DFT results

Cu$_{3}$Al (P4/mmm, tetragonal); r2SCAN; absorption of a small sphere in water (400 to 700 nm) 25 μm²/μm³; absorption of a small sphere in water (700 to 1350 nm) 0.75 μm²/μm³
Ba$_{2}$Zn$_{2}$Sn$_{3}$ (Cmcm, orthorhombic); r2SCAN; absorption of a small sphere in water (400 to 700 nm) 16 μm²/μm³; absorption of a small sphere in water (700 to 1350 nm) 4.3 μm²/μm³
ScRh3Al2 (P-3m1); r2SCAN; absorption of a small sphere in water (400 to 700 nm) 17 μm²/μm³; absorption of a small sphere in water (700 to 1350 nm) 5.1 μm²/μm³
Y$_{2}$Cu$_{2}$Ag (P4/mbm, tetragonal); r2SCAN; absorption of a small sphere in water (400 to 700 nm) 28 μm²/μm³; absorption of a small sphere in water (700 to 1350 nm) 5.1 μm²/μm³